{"compound": "ordered In0.375Ga0.625", "space_group": "P4/mmm", "method": "DFT (r2SCAN)", "remark": "elastically unstable", "ρ_calc [g cm⁻³]": 6.82}
{"compound": "Co2CrO5", "space_group": "C2/c", "method": "r2SCAN+U", "effective mass of holes at 8° to the a-axis [m₀]": 1.1, "valence-band hole effective mass at an angle of 8° to the reciprocal axis c* [m₀]": 2.3, "m_h* along b [m₀]": 4.0}
{"compound": "TlCaFeBr5", "space_group": "C2/c", "method": "r2SCAN+U+rVV10", "formation energy [eV per atom]": -1.4}
{"compound": "Sc6As2Te3Se", "space_group": "C2/m", "method": "DFT (r2SCAN)", "bare Drude plasma energy [eV]": 3.01, "smallest principal value of unscreened ħω_p [eV]": 2.16, "lowest plasmon excitation energy [eV]": 17.17, "solar absorptivity of the opaque material [%]": 60, "VLT (10 nm film) [%]": 52, "width of the hyperbolic region [eV]": 0.46}